| crystal | symmetry | theory | result |
|---|---|---|---|
| Zr4Fe | I4/m | r2SCAN | partial DOS of Zr 4d states at E$_{F}$ per eV and Zr atom 1.07; partial DOS of Fe 3d states at E$_{F}$ per eV and Fe atom 0.65 |
| PdCu3Au7 | P3m1 | r2SCAN | avg. Bader charge (Pd) -0.06 e; avg. Bader charge (Cu) 0.34 e; avg. Bader charge (Au) -0.14 e |
| Na2BaHfF8 | P2/m | r2SCAN | energy above the convex hull 107 meV atom⁻¹; cohesive energy E$_{c}$ 5.17 eV/atom; density ρ 4.52 g/cm³; DFT+SOC formation energy -3.703 eV/atom |
| SrCu$_{3}$O$_{4}$ | Pm$\bar{3}$n, No. 223 | r2SCAN | conduction-band effective mass 1.80 m0 |